Calculated properties

- orthorhombic Ni3Li2F12 [Cmm2], element: Li, temperature: 600, vacancies: 2: PET-OMat, by classical dynamics (remark: an upper limit) log10 of Li's tracer diffusion coefficient (or its upper limit) at 600 K with 2% of its sites empty, in dynamics under a universal potential -5.34 cm²/s, log10 of Li's ionic conductivity (or its upper limit) at 600 K with 2% of its sites empty, in dynamics under a universal potential -0.73 S/cm